Calculated properties

When the (100) face of cubic BAs (terminated by a half layer of As over B) is calculated with r2SCAN, the directionally averaged tensile surface stress is 1.6 N/m.
When the (001) face of Cu2AgPSe4 (No. 121) (terminated by a half layer of Cu over 2 Se) is calculated with r2SCAN, the directionally averaged tensile surface stress is 0.2 N/m.
We ran r2SCAN on the (110) face of Al2Ta3C (No. 213) (terminated by 2 Ta over 2 Al) and found that its directionally averaged tensile surface stress is 1.5 N/m.
When the (10-10) face of Sn3Pt2 (No. 194) (terminated by a half layer of Sn over PtSn) is calculated with r2SCAN, the directionally averaged tensile surface stress is 0.8 N/m.
We ran r2SCAN on the (10-1) face of Ba6O5F (No. 12) (terminated by Ba over Ba5O5F) and found that its directionally averaged tensile surface stress is 1.5 N/m.
We ran r2SCAN on the (0001) face of Ni3SrGe2 (No. 194) (terminated by a half layer of Sr over Ge) and found that its directionally averaged tensile surface stress is 0.9 N/m.
We ran r2SCAN on the (010) surface of La2PtCu (Pmc21) (ending in LaCu over LaPt) and found that its directionally averaged tensile surface stress is 0.4 N/m.
We ran r2SCAN on the (110) face of SnZnZr6 (No. 200) (terminated by a half layer of ZnSn over 2 Zr) and found that its directionally averaged tensile surface stress is 1.7 N/m.
When the (101) face of orthorhombic NiGe (terminated by Ge over Ge and 2 Ni) is calculated with r2SCAN, the directionally averaged tensile surface stress is 2.8 N/m.
We ran r2SCAN on the (010) face of Al3Rh2NiZr2Hf (No. 38) (terminated by Zr over Rh) and found that its directionally averaged tensile surface stress is 1.7 N/m.
When the (010) surface of FePt5 (Cmmm) (ending in 2 Pt over FePt) is calculated with r2SCAN, the directionally averaged tensile surface stress is 2.5 N/m.
We ran r2SCAN on the (101) face of Ruddlesden–Popper TiPrNaO4 (terminated by O over Pr) (remark: 4f levels left out) and found that its directionally averaged tensile surface stress is 1.3 N/m.
We ran r2SCAN+rVV10 on the (110) face of rock-salt SrTe (terminated by a half layer of SrTe over SrTe) and found that its directionally averaged tensile surface stress is 0.4 N/m.
When the (110) face of C4H7InO5 (No. 63) (terminated by H over 2 H, C, CH, HO2 and C) is calculated with r2SCAN+rVV10, the directionally averaged tensile surface stress is 0.1 N/m.
When the (110) surface of ZnBeTe2 (Pmn21) (ending in ZnBeTe2 over ZnBeTe2) is calculated with r2SCAN+rVV10, the directionally averaged tensile surface stress is 0.2 N/m.
When the (001) face of AlAu4Mg (No. 12) (terminated by a half layer of Al over Au) is calculated with r2SCAN, the directionally averaged tensile surface stress is 1.1 N/m.